crystal & method & remark & dissociation energy at 0 K [eV] \\
\hline
the gas-phase dissociation Mg(EtCp)F⁻ → Mg(EtCp) + F⁻ & ωB97M-V//ωB97X-D3(BJ) & not checked against measurements & 2.91 \\